First-principles data

Task: estimate the PBEsol result for HfO₈Ti₂Zr (Pm).
Answer: Debye temperature Θ_D from the average sound velocity 314.8 K

Task: estimate the PBE result for AgLi₂NbS₄ (P4̄2m).
Answer: Debye temperature Θ_D from the average sound velocity 194.1 K

Q: What does MACE-MPA-0 (machine-learned potential) give for Nb2RuWO8 (P-1)?
A: The Debye temperature Θ_D from the average sound velocity is 476.8 K.

Task: estimate the MACE-MPA-0 (machine-learned potential) result for GeSi₅ (C2/m).
Answer: Debye temperature Θ_D from the average sound velocity 491.9 K

Task: estimate the PET-OMat-S (machine-learned potential) result for Co3Ag3Sn2 (Pmm2).
Answer: Debye temperature Θ_D from the average sound velocity 209.0 K

Task: estimate the PBEsol result for Br₃ClCs₆O (R3̄c).
Answer: Debye temperature Θ_D from the average sound velocity 126.9 K

Task: estimate the PET-OMat-S (machine-learned potential) result for Cs₃K₃Se₄Zn (P6₃mc).
Answer: Debye temperature Θ_D from the average sound velocity 136.4 K

Q: What does MACE-MPA-0 (machine-learned potential) give for Mg₃O₁₂Si₄Zn (C2)?
A: The Debye temperature Θ_D from the average sound velocity is 600.4 K.